Computed values

| crystal | case | functional | remark | ¹⁷O quadrupolar coupling constant C_Q [MHz] |
|---|---|---|---|---|
| underdense amorphous InGaZnO4 of density 5.53 g/cm³ | O atom (bonded to 2 In, 1 Ga and 1 Zn; 3.83 Å from the defect) at interstitial H (charge -1; as H on metal; nearest metals Zn at 1.6 Å, Zn at 1.7 Å, Zn at 2.9 Å, Zn at 3.1 Å and In at 3.3 Å) | LAK on r²SCAN geometries | such values missed their lab check; a learned potential made the glass; usually not the lowest form at this charge | 3.35 |